First-principles data

We ran DD-PBE0 on HSE06 geometries on the Mg-Mg pair (Mg_B–Mg_B) in BN (space group F-43m) (charge -1, spin 1/2, about C2v symmetry, nucleus: B with 4 N at 1.46 to 1.60 Å, 1.46 Å from the atom with the most spin, mean of 2 alike) and found that its a_iso(¹¹B) is -19.1 MHz, its A_dip(¹¹B) (A∥ = A_iso + 2A_dip) is 2.25 MHz and its N↑ − N↓ in the atom's Voronoi cell is -0.007 electrons.